Computed values

MoCl5 adsorbed on a full inhibitor layer of (dimethylamino)dimethyl(octyl)silane (bound by SiMe2(nOct)(NMe2) + H* → SiC10H23* + C2H7N; 2.8 per nm²), less one molecule per cell, on OH-terminated amorphous SiO2 (4.1 OH nm⁻²) (1.45 nm² cell) was studied in optB88-vdW//r²SCAN+rVV10 (remark: not checked against measurements; a better pose may have been missed; one patch of a glass that a learned potential made; the reference layer relaxed to a lower form; the slab has a lower form), where its molecular ΔE_ads (negative for binding) equals -0.89 eV.